At the r2SCAN meta-GGA level, ThNiCuGe₂ (P4/nmm, tetragonal) shows a density ρ of 9.68 g cm⁻³, a decomposition energy ΔEd (compound minus competing phases) of -1 meV per atom, an energy of cohesion of 5.09 eV atom⁻¹ and a N(EF) of 0.39 per eV per atom.

At the r2SCAN meta-GGA level, Na₃BaYO₄ (Cm, monoclinic) shows a density ρ of 4.10 g cm⁻³, a decomposition energy ΔEd (compound minus competing phases) of 59 meV per atom and an energy of cohesion of 4.67 eV atom⁻¹.

At the r2SCAN+rVV10 level, Na3YCl6 (P-31c) shows a density ρ of 2.48 g cm⁻³, a decomposition energy ΔEd (compound minus competing phases) of 12 meV per atom and an energy of cohesion of 3.92 eV atom⁻¹.

At the GGA-PBE level, B2 ScIr shows a density ρ of 11.70 g cm⁻³, a decomposition energy ΔEd (compound minus competing phases) of -223 meV per atom, an energy of cohesion of 6.75 eV atom⁻¹ and a N(EF) of 0.23 per eV per atom.

At the r2SCAN+rVV10 level, NiIn₂ (Fm3̄m, cubic) shows a density ρ of 8.29 g cm⁻³, a decomposition energy ΔEd (compound minus competing phases) of 19 meV per atom, an energy of cohesion of 3.59 eV atom⁻¹ and a N(EF) of 0.42 per eV per atom.

At the r2SCAN meta-GGA level, YFe₂B₂ (I4/mmm, tetragonal) (spin polarisation off) shows a density ρ of 6.05 g cm⁻³, an energy of cohesion of 5.43 eV atom⁻¹ and a N(EF) of 1.225 per eV per atom.

At the rev-vdW-DF2 level, CaPb2I6 (R-3m) shows a density ρ of 5.38 g cm⁻³ and a decomposition energy ΔEd (compound minus competing phases) of 2 meV per atom.

At the r2SCAN meta-GGA level, Na2Ca2Ta3O10 (I4/mmm) shows a density ρ of 6.21 g cm⁻³, a decomposition energy ΔEd (compound minus competing phases) of 71 meV per atom, an energy of cohesion of 6.42 eV atom⁻¹ and a N(EF) of 0.09 per eV per atom.

According to r2SCAN meta-GGA, RhAgZn₂ (P4/mmm, tetragonal) has a density ρ of 9.97 g cm⁻³, a decomposition energy ΔEd (compound minus competing phases) of 41 meV per atom, an energy of cohesion of 3.09 eV atom⁻¹ and a N(EF) of 0.20 per eV per atom.

At the r2SCAN meta-GGA level, SrIrSi (I4₁md, tetragonal) shows a density ρ of 7.73 g cm⁻³, a decomposition energy ΔEd (compound minus competing phases) of 150 meV per atom, an energy of cohesion of 5.19 eV atom⁻¹ and a N(EF) of 0.86 per eV per atom.

At the GGA-PBE level, KRu₂P₂ (I4/mmm, tetragonal) shows a density ρ of 4.87 g cm⁻³, a decomposition energy ΔEd (compound minus competing phases) of -184 meV per atom, an energy of cohesion of 4.91 eV atom⁻¹ and a N(EF) of 0.47 per eV per atom.

Experimentally, ZrSiO4 (I41/amd) has a density of 4.7 g/cm³ (α). At the r2SCAN meta-GGA level, ZrSiO4 (I41/amd) shows a density ρ of 4.63 g cm⁻³, a decomposition energy ΔEd (compound minus competing phases) of -40 meV per atom and an energy of cohesion of 7.04 eV atom⁻¹.

At the r2SCAN meta-GGA level, LaPtSb (P6₃/mmc, hexagonal) shows a density ρ of 9.87 g cm⁻³, a decomposition energy ΔEd (compound minus competing phases) of -94 meV per atom, an energy of cohesion of 5.39 eV atom⁻¹ and a N(EF) of 0.26 per eV per atom.

According to r2SCAN meta-GGA, PrNi₂Ge₂ (I4/mmm, tetragonal) has a density ρ of 7.94 g cm⁻³, a decomposition energy ΔEd (compound minus competing phases) of -47 meV per atom and a N(EF) of 0.69 per eV per atom.

At the r2SCAN+rVV10 level, yttrium oxide hydroxide (P2₁/m, monoclinic) shows a density ρ of 4.63 g cm⁻³, a decomposition energy ΔEd (compound minus competing phases) of -26 meV per atom and an energy of cohesion of 6.01 eV atom⁻¹.

As measured, Cu2GeS3 (α, tetragonal) has a density of 4.46 g/cm³ (experimental). At the r2SCAN meta-GGA level, copper germanium sulphide (Imm2, orthorhombic) shows a density ρ of 4.45 g cm⁻³, a decomposition energy ΔEd (compound minus competing phases) of 11 meV per atom and a N(EF) of 0.04 per eV per atom.

According to r2SCAN meta-GGA, Sr₄Pd₉Ag₄H₂ (R3̄m, rhombohedral) has a density ρ of 8.07 g cm⁻³, an energy of cohesion of 3.61 eV atom⁻¹ and a N(EF) of 0.25 per eV per atom.

According to r2SCAN meta-GGA, NaAlTi₂GeO₈ (Cm, monoclinic) has a density ρ of 4.08 g cm⁻³, a decomposition energy ΔEd (compound minus competing phases) of 31 meV per atom and an energy of cohesion of 5.94 eV atom⁻¹.

According to r2SCAN meta-GGA, LiLu2CCl2 (P-3m1) has a density ρ of 7.03 g cm⁻³, a decomposition energy ΔEd (compound minus competing phases) of 28 meV per atom, an energy of cohesion of 4.96 eV atom⁻¹ and a N(EF) of 0.23 per eV per atom.

In experiments on Cs2PdCl4 (P4/mmm), the density is 3.39 g/cm³ (tetragonal). According to r2SCAN+rVV10, caesium tetrachloropalladate(II) (P4/mmm, tetragonal) has a density ρ of 3.39 g cm⁻³, a decomposition energy ΔEd (compound minus competing phases) of 1 meV per atom and an energy of cohesion of 3.30 eV atom⁻¹.

In the lab, Zr3AlC2 (P63/mmc) shows a density of 5.77 g/cm³ (theoretical density from lattice parameters). According to r2SCAN meta-GGA, Zr₃AlC₂ MAX phase has a density ρ of 5.61 g cm⁻³, a decomposition energy ΔEd (compound minus competing phases) of 18 meV per atom, an energy of cohesion of 6.84 eV atom⁻¹ and a N(EF) of 0.26 per eV per atom.

In experiments on Na2Cu4S3 (C2/m), the density is 4.45 g/cm³ (Ag4K2S3 type, single crystal, directly measured density). At the r2SCAN meta-GGA level, Na₂Cu₄S₃ (C2/m, monoclinic) shows a density ρ of 4.48 g cm⁻³, a decomposition energy ΔEd (compound minus competing phases) of 19 meV per atom and an energy of cohesion of 3.58 eV atom⁻¹.

According to r2SCAN+rVV10, Na₆SrSnO₆ (R3, rhombohedral) has a density ρ of 3.82 g cm⁻³ and an energy of cohesion of 3.85 eV atom⁻¹.

At the r2SCAN+rVV10 level, LaCoSi (P4/nmm, tetragonal) shows a density ρ of 6.35 g cm⁻³, a decomposition energy ΔEd (compound minus competing phases) of -67 meV per atom, an energy of cohesion of 5.32 eV atom⁻¹ and a N(EF) of 0.29 per eV per atom.